Calculated properties

ordered Mg0.25Cd0.75S0.25Se0.75 [R3m], ε_biax = +2% in the (0001) plane | r2SCAN | energy relative to the unstrained cell: 6.018 meV/atom | mean in-plane stress, positive in tension: 1.739 GPa
ordered Mg0.2Cd0.8S [R3m], ε_biax = -3.6% in the (11-20) plane | PBEsol | volume: 23.4 Å³ per atom
AgVGe [P4/nmm] | HSE06 | calculated band gap: 0.00 eV
ScTiNi4Al2 [P4/mmm] | r2SCAN | volume: 13.0 Å³ per atom
Ir7 Sn1 [Fm-3m] | PBEsol | density of states within about 0.2 eV of the Fermi level: 0.789 states/eV per atom | shear modulus (Hill average): 183.0 GPa | Young's modulus (Hill average): 465.0 GPa | elastic constant C11: 533.5 GPa | elastic constant C12: 239.2 GPa | elastic constant C44: 211.8 GPa
Se2 Te1 [C2/m], +2% [001] uniaxial strain, lateral dimensions fixed | optB86b-vdW (remark: doubtful: it relaxed to a cell whose proportions differ from the given one's by over 8%) | lowest optical phonon at the zone centre (negative if imaginary): -68.55 cm⁻¹
cubic spinel MgV2O4, +1.6% uniaxial strain parallel to [001] | SevenNet-0 (machine-learned potential) (remark: not the ground state) | lowest optical phonon at the zone centre (negative if imaginary): -53.55 cm⁻¹
Ca1 Ga2 Ge1 Pd1 [I4mm] | HSE03 | volume: 19.2 Å³ per atom